Simulation summary

Compound & Symmetry & System & Method & Result \\
\hline
VNb5Sn2 & P-4m2 & - & DFT-r2SCAN & atomic volume 18 Å³/atom \\
tetragonal PbBa4O5 & I4 & lattice fixed to that of Sr4PbO5 & DD-RSH-CAM & calculated band gap Eg 3.3 eV \\
rhombohedral VTiCN & R3m & - & DFT-r2SCAN & atomic volume 9 Å³/atom \\
rhombohedral AlRu4Nb2Ti & R-3m & +2% (0001) biaxial strain, out-of-plane dimension fixed & DFT-HSE06 & average DOS within approximately ±0.2 eV of the Fermi level 0.233 states/eV per atom; total energy per atom referenced to zero strain 20.74 meV atom⁻¹; avg. in-plane stress (+ = tension) 10.82 GPa \\